Calculated properties

Crystal, Case, Theory, "Sc displacement from the ideal lattice site, charge state +1 [Å]"
rutile titanium dioxide, scandium substitutional on titanium, DD-RSH-CAM, 0.15